Task: estimate the r²SCAN result for NaBiCd2O4 [I-4m2].
Answer: calculated direct band gap with SOC 0.37 eV

Task: estimate the r²SCAN result for monoclinic Hf₂CoSn₂ [No. 12].
Answer: size of the spin moment per cobalt atom with spin-orbit interaction included 1.01 μ_B

Q: What does r²SCAN give for Ba2GdSbO6 [R-3]?
A: The volume per atom is 15.3 Å^3/atom.

Task: estimate the r²SCAN result for La3MgN3 [P4/mmm].
Answer: real permittivity ε′ at 633 nm 4.2 and imaginary permittivity ε″ at 633 nm 5.6

Task: estimate the r²SCAN result for tetragonal Sc₄Ir₃Pt [No. 123].
Answer: formation energy per atom -1.16 eV per atom

Task: estimate the r²SCAN result for trigonal HgPtTeO₆ [No. 163].
Answer: energy spacing of the two uppermost valence bands 0.00 eV

Q: What does r²SCAN+rVV10 give for C14H9NOS [P21]?
A: The energy above hull (E_hull) is 245 meV per atom, the cohesive energy per atom is 5.37 eV per atom and the theoretical density is 1.44 g cm⁻³.

Task: estimate the r²SCAN+rVV10 result for In3SbTe6 [P21/m].
Answer: energy above hull (E_hull) 62 meV per atom, cohesive energy per atom 2.86 eV per atom, theoretical density 6.28 g cm⁻³ and formation energy E_f calculated with spin–orbit coupling (SOC) -0.281 eV per atom

Q: What does r²SCAN give for MgMo4Ir5 [P4/mmm]?
A: The lightness (L*) is 83, the colour parameter a* is -1, the CIELAB b* is 1 and the chroma in the CIE L*a*b* colour space is 1.

Q: What does r²SCAN give for orthorhombic ScMn₄Si₂ [No. 65]?
A: The volume per atom is 14.6 Å^3/atom.

Task: estimate the r²SCAN+rVV10 result for tetragonal Tl₂CuAuSe₄ [No. 82].
Answer: wavelength at the reflectance minimum 440 nm and reflectivity at the dip 22 %

Task: estimate the r²SCAN result for tetragonal AgGaAl₆ [No. 123].
Answer: number of electrons in occupied 4d states per Ag atom 9.7, EF-referenced center of mass of the occupied Ag 4d partial DOS -5.87 eV, number of electrons in occupied 4s states per Ga atom 1.2, EF-referenced center of mass of the occupied Ga 4s partial DOS -5.84 eV, number of electrons in occupied 4p states per Ga atom 2.1 and EF-referenced center of mass of the occupied Ga 4p partial DOS -4.25 eV

Task: estimate the r²SCAN shifted to the HSE06 gap result for trigonal PdGeF₆ [No. 163].
Answer: energy at which direct absorption first reaches 1 per micrometre 4.37 eV, calculated onset energy in excess of the band gap Eg 0.05 eV, energy at which direct absorption first reaches 10 per micrometre 4.61 eV, 589 nm absorption coefficient due to k-conserving transitions 0.00 per μm and photovoltaic efficiency limit of a 0.5 μm film from direct optical transitions 0.0 %

Q: What does r²SCAN give for tetragonal MgHf₂Zr [No. 99]?
A: The formation energy per atom is 0.03 eV per atom.

Task: estimate the r²SCAN result for rhombohedral HgVF₆ [No. 148].
Answer: 11 component of the elastic stiffness tensor in Voigt notation 34.5 GPa, 12 component of the elastic stiffness tensor in Voigt notation 9.4 GPa, 13 component of the elastic stiffness tensor in Voigt notation 20.1 GPa, 33 component of the elastic stiffness tensor in Voigt notation 46.1 GPa, 44 component of the elastic stiffness tensor in Voigt notation 19.3 GPa and 14 component of the elastic stiffness tensor in Voigt notation -8.6 GPa

Task: estimate the r²SCAN result for hexagonal Sc₃Co₂In₄ [No. 174].
Answer: minimum cobalt–indium bond distance d_min 2.63 Å, minimum scandium–cobalt bond distance d_min 2.69 Å and nearest-neighbour In–In distance 2.87 Å